Computed values

optB88-vdW//rev-vdW-DF2 gives scission of surface-bound CCHCH2CHCCCH2CO into surface-bound CH2CCCHCH2CHC and CO on Ir(111) (remark: not checked against measurements) an energy change of the surface reaction, each species adsorbed on its own of -0.52 eV.